First-principles data

- hexagonal Rh (P6₃/mmc): PET-MAD-S 1.6 (machine-learned potential) lowest optical phonon at the zone centre (negative if imaginary) 87.92 cm⁻¹